Calculated properties

With WC, we obtain for tetragonal intermetallic Ti$_3$AuIn$_2$ [P4/mmm, No. 123] a density of electronic states g(E) within roughly 0.2 eV on either side of the Fermi level of 0.940 states/eV per atom.

Calculations on VCrB2 [Amm2] (+0.75% biaxial strain in the (001) plane) with SCAN+rVV10 yield a density of electronic states g(E) within roughly 0.2 eV on either side of the Fermi level of 0.520 states/eV per atom and an average electron speed at the Fermi level of 3.643 10⁵ m/s.

With LDA, we obtain for cubic cesium niobium iodide Cs$_2$NbI$_6$ [Fm$\bar{3}$m, No. 225] ((110)-plane biaxial strain: -1.2%) (remark: doubtful: a missing or small moment may come from starting with too little spin, or none) a density of electronic states g(E) within roughly 0.2 eV on either side of the Fermi level of 1.060 states/eV per atom.

Calculations on orthorhombic intermetallic MnPd$_4$Cu$_3$Ni [Fmm2, No. 42] (at p = 6 GPa) with PBEsol yield a density of electronic states g(E) within roughly 0.2 eV on either side of the Fermi level of 0.635 states/eV per atom, a near-E$_F$ spin polarization of -2.03 % and a maximum spin magnetic moment on a single atom of 3.491 μ_B.

With LAK, we obtain for cubic MgSiCo$_2$ [Fm$\bar{3}$m, No. 225] a density of electronic states g(E) within roughly 0.2 eV on either side of the Fermi level of 0.407 states/eV per atom and an average electron speed at the Fermi level of 2.528 10⁵ m/s.

With PBEsol, we obtain for cubic intermetallic ZrRuMnAl [F$\bar{4}$3m, No. 216] (uniaxial strain ∥ [001]: -1.6%) a density of electronic states g(E) within roughly 0.2 eV on either side of the Fermi level of 1.081 states/eV per atom, an average electron speed at the Fermi level of 1.686 10⁵ m/s, a near-E$_F$ spin polarization of -89.99 %, a maximum spin magnetic moment on a single atom of 1.945 μ_B, an E$_{MAE}$ (easy axis > 0) of -0.040 meV/atom and a volumetric magnetocrystalline anisotropy K$_{mc}$ (positive for easy axis, negative for easy plane) of -0.432 MJ/m³.

Calculations on hexagonal intermetallic ZrAgZn [P$\bar{6}$2m, No. 189] with r2SCAN yield a density of electronic states g(E) within roughly 0.2 eV on either side of the Fermi level of 0.757 states/eV per atom, a VRH shear modulus G of 31.35 GPa, a Young's modulus (Voigt–Reuss–Hill average) of 86.29 GPa, a C$_{11}$ of 147.0 GPa, a C$_{12}$ of 97.82 GPa and a C$_{13}$ of 100.9 GPa.

With HSE06, we obtain for Mo2Co5Rh [Amm2] (+1% biaxial strain in the (010) plane) a density of electronic states g(E) within roughly 0.2 eV on either side of the Fermi level of 0.434 states/eV per atom, a near-E$_F$ spin polarization of 32.87 % and a maximum spin magnetic moment on a single atom of 1.746 μ_B.

With MS1, we obtain for YMnCuAs2 [I-4m2] (remark: not the ground state) a density of electronic states g(E) within roughly 0.2 eV on either side of the Fermi level of 0.540 states/eV per atom, a near-E$_F$ spin polarization of -36.59 % and a maximum spin magnetic moment on a single atom of 3.415 μ_B.

Calculations on monoclinic zirconium tantalum carbide ZrTa$_3$C$_4$ [C2/m, No. 12] (uniaxial strain ∥ [100]: -1.6%) with r2SCAN yield a density of electronic states g(E) within roughly 0.2 eV on either side of the Fermi level of 0.284 states/eV per atom, a strain energy E$_s$ of 4.406 meV/atom and a uniaxial stress (+ tensile, − compressive) of -7.566 GPa.

Calculations on orthorhombic NiOBr [Pmmn, No. 59] (same cell size and shape as TiOBr) with r2SCAN yield a density of electronic states g(E) within roughly 0.2 eV on either side of the Fermi level of 0.435 states/eV per atom, a near-E$_F$ spin polarization of 98.17 % and a maximum spin magnetic moment on a single atom of 1.081 μ_B.

Calculations on tetragonal intermetallic Sn$_2$PbBi$_2$ [I4/mmm, No. 139] with HSE06 yield a density of electronic states g(E) within roughly 0.2 eV on either side of the Fermi level of 0.444 states/eV per atom.

Calculations on tetragonal vanadium telluride V$_5$Te$_4$ [I4/m, No. 87] (shear strain of +2.25% between the [001] and [110] directions) with PBEsol yield a density of electronic states g(E) within roughly 0.2 eV on either side of the Fermi level of 0.682 states/eV per atom, a near-E$_F$ spin polarization of -5.77 %, a maximum spin magnetic moment on a single atom of 0.108 μ_B, a strain energy E$_s$ of 1.346 meV/atom and a stress in shear of 0.963 GPa.

Calculations on tetragonal intermetallic Mo$_2$Ni [I4/mcm, No. 140] with WC yield a density of electronic states g(E) within roughly 0.2 eV on either side of the Fermi level of 1.053 states/eV per atom.

With vdW-DF-cx, we obtain for NbNi6Si [P4/mmm] a density of electronic states g(E) within roughly 0.2 eV on either side of the Fermi level of 0.595 states/eV per atom.

Calculations on Hf2CAs [P63/mmc] (-1% biaxial strain in the (0001) plane) with HSE06 yield a density of electronic states g(E) within roughly 0.2 eV on either side of the Fermi level of 0.389 states/eV per atom, a strain energy E$_s$ of 3.285 meV/atom and a mean in-plane stress σ$_∥$ (positive = tensile) of -3.373 GPa.

With r2SCAN, we obtain for CoPtPdSi3 [P4mm] (at 20 GPa) a density of electronic states g(E) within roughly 0.2 eV on either side of the Fermi level of 0.409 states/eV per atom.

With rev-vdW-DF2, we obtain for rhombohedral SnCd$_4$Se$_4$Te [R3m, No. 160] a density of electronic states g(E) within roughly 0.2 eV on either side of the Fermi level of 0.141 states/eV per atom.

Calculations on orthorhombic intermetallic Fe$_5$RuPd$_4$ [Cmmm, No. 65] ((100)-plane biaxial strain: -2%) with r2SCAN yield a density of electronic states g(E) within roughly 0.2 eV on either side of the Fermi level of 0.794 states/eV per atom, a near-E$_F$ spin polarization of -24.89 % and a maximum spin magnetic moment on a single atom of 3.153 μ_B.

With r2SCAN, we obtain for Ni2CuAl4 [R-3m] a density of electronic states g(E) within roughly 0.2 eV on either side of the Fermi level of 0.333 states/eV per atom.

With PBEsol+SOC, we obtain for hexagonal iron nickel silicide FeNiSi [P6$_3$/mmc, No. 194] a density of electronic states g(E) within roughly 0.2 eV on either side of the Fermi level of 1.039 states/eV per atom, a maximum spin magnetic moment on a single atom of 1.556 μ_B and a maximum magnitude of the site-projected orbital moment of 0.076 μ_B.

Calculations on rhombohedral intermetallic MoAg [R$\bar{3}$m, No. 166] with mBEEF yield a density of electronic states g(E) within roughly 0.2 eV on either side of the Fermi level of 0.716 states/eV per atom, an average electron speed at the Fermi level of 6.334 10⁵ m/s and a ΔE relative to Pmma of 20.99 meV/atom.

With LDA, we obtain for tetragonal intermetallic CdPt$_4$Zn$_3$ [I4/mmm, No. 139] a density of electronic states g(E) within roughly 0.2 eV on either side of the Fermi level of 0.228 states/eV per atom.

Calculations on monoclinic zirconium vanadium sulfide ZrV$_2$S$_4$ [Cm, No. 8] (same cell size and shape as ZrV$_2$Se$_4$) with LDA yield a density of electronic states g(E) within roughly 0.2 eV on either side of the Fermi level of 0.565 states/eV per atom and a maximum spin magnetic moment on a single atom of 2.340 μ_B.

With r2SCAN, we obtain for monoclinic Ge$_7$C [Pm, No. 6] a density of electronic states g(E) within roughly 0.2 eV on either side of the Fermi level of 0.083 states/eV per atom.

With r2SCAN, we obtain for LaTiO3 [P3m1] a density of electronic states g(E) within roughly 0.2 eV on either side of the Fermi level of 0.412 states/eV per atom, a near-E$_F$ spin polarization of 100 % and a maximum spin magnetic moment on a single atom of 0.904 μ_B. Experimentally, LaTiO3 (Pnma) has an ordered moment of 0.45 μB (for Ti, 10 K, G-type antiferromagnet, powder neutron diffraction).

With LDA+U, we obtain for La2In2Ge2O [I4/mmm] (on the lattice of La2Y2Ge2O) a density of electronic states g(E) within roughly 0.2 eV on either side of the Fermi level of 0.524 states/eV per atom.

Calculations on AlB2-type TaB$_2$ with vdW-DF-C09 yield a density of electronic states g(E) within roughly 0.2 eV on either side of the Fermi level of 0.329 states/eV per atom and an average electron speed at the Fermi level of 8.813 10⁵ m/s.

With r2SCAN, we obtain for MnGaGe [P4/nmm] a density of electronic states g(E) within roughly 0.2 eV on either side of the Fermi level of 0.385 states/eV per atom, a near-E$_F$ spin polarization of 43.06 % and a maximum spin magnetic moment on a single atom of 2.581 μ_B. In experiments on it, the ordered moment is 1.66 μB (Cu2Sb type, for Mn, M(I) site).

With vdW-DF3-opt2, we obtain for hexagonal Zr$_2$NiSbP [P6$_3$/mmc, No. 194] a density of electronic states g(E) within roughly 0.2 eV on either side of the Fermi level of 0.597 states/eV per atom.

With PBEsol, we obtain for hexagonal Hf$_3$Ti$_3$CoSeS [P$\bar{6}$, No. 174] ((0001)-plane biaxial strain: +1.6%) a density of electronic states g(E) within roughly 0.2 eV on either side of the Fermi level of 0.599 states/eV per atom, a strain energy E$_s$ of 6.042 meV/atom and a mean in-plane stress σ$_∥$ (positive = tensile) of 3.457 GPa.

Calculations on cubic yttrium boride YB$_6$ [Pm$\bar{3}$m, No. 221] (uniaxial strain ∥ [111]: +1%) with AM05 yield a density of electronic states g(E) within roughly 0.2 eV on either side of the Fermi level of 0.122 states/eV per atom.